DFT results

Zr2Sn intermetallic (I4/mcm, tetragonal) was studied in r²SCAN, where its calculated E_gap equals 0.0 eV.
ordered Ba1.5Sr0.5MgSi2O7 (Cm, monoclinic) (ε_[010] = +3%, uniaxial) was studied in HSE06, where its calculated E_gap equals 6.1 eV.
Within LAK, TaFe6Ga intermetallic (P4/mmm, tetragonal) is found to have a calculated E_gap of 0.0 eV.
Within HSE03, ruthenium platinum phosphide (RuPtP) (F-43m, cubic) (under biaxial strain of +1% in the (110) plane) is found to have a calculated E_gap of 0.0 eV.
Within HSE06, UPdSn intermetallic (P6/mmm, hexagonal) is found to have a calculated E_gap of 0.0 eV. Experiment gives UPdSn (GaGeLi type, P63mc) a band gap of 0 eV (a metal, no gap).
Within GGA-PBEsol, Fe2Sr3O4F2 (I4/mmm, tetragonal) is found to have a calculated E_gap of 0.0 eV.
Bi2TeO6 (Aea2, orthorhombic) (under biaxial strain of +0.75% in the (001) plane) was studied in r²SCAN, where its calculated E_gap equals 1.9 eV.
MoPtTi intermetallic (Cmmm, orthorhombic) was studied in HSE06, where its calculated E_gap equals 0.0 eV.
Within HSE06, palladium gallium fluoride (PdGa2F8) (C2/m, monoclinic) (P = 1 GPa) is found to have a calculated E_gap of 2.8 eV.
Within r²SCAN+D3(BJ), BaSbTe2F (P21/c, monoclinic) is found to have a calculated E_gap of 0.7 eV.
Within LDA, SnHgCu2Se2Te2 (P1, triclinic) (P1-ordered, unlike-pair fraction 67%) is found to have a calculated E_gap of 0.0 eV.
Within r²SCAN, Co3Ni4 intermetallic (I4/mmm, tetragonal) (+2.4% strain along [001], no Poisson relaxation) is found to have a calculated E_gap of 0.0 eV.
MoW6 intermetallic (C2/m, monoclinic) (P = 12 GPa) was studied in WC, where its calculated E_gap equals 0.0 eV.
MnFeNi4Ga2 intermetallic (P4/mmm, tetragonal) was studied in HISS, where its calculated E_gap equals 0.0 eV.
Within HSE06, cadmium zinc tin oxide (CdZn3SnO6) (R3m, rhombohedral) is found to have a calculated E_gap of 1.3 eV.
ordered Sn0.5Ge1.5C (P3m1, trigonal) was studied in HSE06, where its calculated E_gap equals 0.0 eV.